HfCl4 adsorbed on a full inhibitor layer of benzenethiol (bound by PhSH + NH2* → C6H5S* + NH3; 3.4 per nm²) on a-Si₃N₄ with an areal density of 4.3 per nm² for NH₂ and 4.3 per nm² for NH (1.16 nm² of surface per supercell) was studied in transition-state theory on HSE06-D3(BJ)//r²SCAN+rVV10 (remark: not checked against measurements; one patch of a glass that a learned potential made; the slab has a lower form; with estimated vibrations), where its log10 of the rate coefficient for molecular desorption in s⁻¹ at 150 °C equals 11.0, its log10 of the rate coefficient for molecular desorption in s⁻¹ at 250 °C equals 12.1 and its log10 of the rate coefficient for molecular desorption in s⁻¹ at 350 °C equals 12.8.
Within transition-state theory on optB88-vdW//r²SCAN+rVV10, H2 adsorbed on amorphous WO3 with 4.1 OH per nm² (a model of tungsten's native oxide), carrying the product of O-H* + MoO2Cl2 → O-MoO2Cl* + HCl (1.46 nm² of surface per supercell) (remark: not checked against measurements; one patch of a glass that a learned potential made; the precursor's own reaction is doubtful) is found to have a log10 of the rate coefficient for molecular desorption in s⁻¹ at 150 °C of 12.3, a log10 of the rate coefficient for molecular desorption in s⁻¹ at 250 °C of 12.2, a log10 of the rate coefficient for molecular desorption in s⁻¹ at 350 °C of 12.2 and a log10 of the rate coefficient for molecular desorption in s⁻¹ at 450 °C of 12.1.